Simulation summary

Compound; Symmetry; System; Functional; Result; experiment
chalcopyrite ZnSnP2; I-42d; -; HSE06 hybrid DFT; calculated least direct gap 1.68 eV; band gap 1.45 eV (298 K)
NaBaLaH6; P3; -; r2SCAN+rVV10; volume 14.9 Å³/atom; -
orthorhombic KPt₃(CN)₇; #40; -; HSE06 hybrid DFT; calculated band gap 2.30 eV; -
wolframite InNbO₄; -; -; r2SCAN meta-GGA; "electronic permittivity 4.84; lowest optical vibration at Γ 119 cm⁻¹; highest vibration at Γ, with the longitudinal shift 823 cm⁻¹"; -
trigonal NaLa₂PaO₆; #164; temperature: 300; Boltzmann equation in PET-MAD, on a structure that the potential relaxed and DFT didn't; "mean lattice thermal conductivity at 300 K by the Boltzmann equation in a learned potential 2.65 W/(m K); lattice thermal conductivity in its best direction at 300 K by the Boltzmann equation in a learned potential 3.13 W/(m K); lattice thermal conductivity in its worst direction at 300 K by the Boltzmann equation in a learned potential 1.69 W/(m K); ratio of the best direction's lattice thermal conductivity to the worst's at 300 K by the Boltzmann equation in a learned potential 1.85; mean lattice thermal conductivity with one isotope of each element at 300 K by the Boltzmann equation in a learned potential 2.66 W/(m K); mean width of the phonons, as a share of their frequency, at 300 K by the Boltzmann equation in a learned potential 5.1 %"; -
tetragonal BaCdSbP; #129; -; r2SCAN+rVV10, from the optical spectrum; plasma energy of the free electrons 4.24 eV; -
tetragonal Y₂MgNi₂; #127; -; r2SCAN, from the optical spectrum; plasma energy of the free electrons 3.51 eV; -
orthorhombic BeBrCl; #25; -; r2SCAN+rVV10; "density 3.19 g/cm³; energy above competing phases 40 meV/atom; cohesive energy 3.61 eV/atom"; -
rhombohedral Ba₂LaSbO₆; #148; -; HSE06 hybrid DFT; calculated band gap 5.94 eV; -
β-P₄S₅; -; -; r2SCAN+rVV10; formation energy -0.18 eV/atom; P4S5 (P21): formation enthalpy -72.8 kcal/mol, or -0.351 eV/atom (298 K)
orthorhombic KLiO; #64; -; r2SCAN+rVV10; formation energy -1.60 eV/atom; -
GeSiAs2; P63/mmc; -; r2SCAN+rVV10; mean electron effective mass 0.27 m_e; -